First-principles data

L12 Cu₃Pd (Pm3̄m, #221) by PBEsol -> ρ(300 K) 3 uOhm cm
CuScSn (P6₃mc, #186) by r²SCAN (remark: doubtful) -> ρ(300 K) 22 uOhm cm
NPtV₃ (Pm3̄m, #221) by PBEsol -> ρ(300 K) 28 uOhm cm
AgAl₃Zr₄ (I4/mmm, #139) by r²SCAN -> ρ(300 K) 47 uOhm cm
CuHf₂Mo (P4/mmm, #123) by r²SCAN -> ρ(300 K) 26 uOhm cm
Y2InAl (Amm2) by PBEsol -> ρ(300 K) 48 uOhm cm
InMg₂NbRh₄ (P4/mmm, #123) by r²SCAN -> ρ(300 K) 11 uOhm cm
PtW (P1̄, #2) by PBEsol -> ρ(300 K) 13 uOhm cm
C54 titanium disilicide (Fddd, #70), +2% (010) biaxial strain, out-of-plane dimension fixed by PBEsol -> ρ(300 K) 13 uOhm cm [measured: unstrained TiSi2 (Fddd): resistivity 16.1 μΩ cm]
AuIr₂Zn₃ (P4/mmm, #123) by PBEsol -> ρ(300 K) 7 uOhm cm
GeV₆W (Pm3̄, #200) by PBEsol -> ρ(300 K) 93 uOhm cm
Si₆Ta₂W (C222, #21) by r²SCAN -> ρ(300 K) 43 uOhm cm
AuIrVW (Pmmm, #47) by PBEsol -> ρ(300 K) 20 uOhm cm
MoW₂ (Fmmm, #69) by r²SCAN -> ρ(300 K) 6 uOhm cm
HfNi₂P₂ (P3̄m1, #164), cell parameters taken from TaNi₂P₂ by r²SCAN -> ρ(300 K) 20 uOhm cm
Zr2CSb (P63/mmc) by r²SCAN -> ρ(300 K) 28 uOhm cm
AuNiSb (F4̄3m, #216) by r²SCAN -> ρ(300 K) 12 uOhm cm
BaCuZn₂ (R3m, #160) by PBEsol -> ρ(300 K) 31 uOhm cm
AlGaHf (P4/nmm, #129) by r²SCAN -> ρ(300 K) 23 uOhm cm
CuHf₃ (P4/mmm, #123) by PBEsol -> ρ(300 K) 40 uOhm cm
ZrPt2Cu (I4/mmm) by r²SCAN -> ρ(300 K) 11 uOhm cm
Lu₃N₂ (P3̄m1, #164) by PBEsol -> ρ(300 K) 19 uOhm cm
Mo₅Nb₂Ti (I4/mmm, #139) by r²SCAN -> ρ(300 K) 6 uOhm cm
YLuAl6 (P-6m2) by PBEsol -> ρ(300 K) 19 uOhm cm